{"compound": "CrO7Si2(001) surface", "space_group": "No. 5", "system": "spin-paired calculation", "method": "DFT-r2SCAN", "remark": "may be polar", "γ_surf [J m-2]": 1.24}
{"compound": "Pd8Au7In3", "space_group": "Cmmm", "system": "(331) surface", "method": "r²SCAN+rVV10", "γ_surf [J m-2]": 1.45}